Task: estimate the DFT-PBEsol result for a nanosheet of CdMoO6W.
Answer: DOS within ~0.2 eV of EF 0.385 states/eV per atom